{"compound": "thermal ALD of NiAl on Al/Ni-terminated NiAl(110) from Ni(dmap)2, then Al(CH3)3, then H2", "system": "doses: 10 Pa for 2 s then 100 Pa for 10 s then 100 Pa for 10 s, with 5 s purges, dmap: 1-dimethylamino-2-propoxide", "method": "a mean-field microkinetic model on optB88-vdW//rev-vdW-DF2 (worse than guessing on published processes)", "remark": "this model missed its lab check; growth from the precursor alone may be false; the model has no sink for the precursor's carbon, so any that stays limits growth; saturation is unsure, as dense layers rebuild the surface; self-limited growth, with solid Al2O3 favoured; the amount may depend on the film's assumed reach; not yet steady; growth that counts as self-limited may still rise with the dose", "net per-cycle Al growth at 300 °C [atoms/nm²]": 17, "net per-cycle Ni growth at 300 °C [atoms/nm²]": 25}